Simulation summary

Sc₂N (space group No. 186) by PET-OMAD-S (machine-learned potential) => formation energy -1.42 eV per atom
InLuTeSe (space group No. 8) by PET-OMAD-S (machine-learned potential) => formation energy -0.92 eV per atom
PtTeSeS₃ (space group No. 2) by r2SCAN (remark: doubtful: it includes the strain energy of another functional's geometry) => formation energy -0.14 eV per atom
Tl₂PdF₆ (space group No. 225) by HSE06 => formation energy -1.68 eV per atom
Cu₂TlKCl₄ (space group No. 23) by PBEsol => formation energy -0.96 eV per atom
ZnZrHf₂P (space group No. 36) by PBEsol => formation energy -0.64 eV per atom
MgHgGePbP₄ (space group No. 82) by r2SCAN => formation energy -0.10 eV per atom
Cu₂Ag₃Co (space group No. 12) by r2SCAN => formation energy 0.20 eV per atom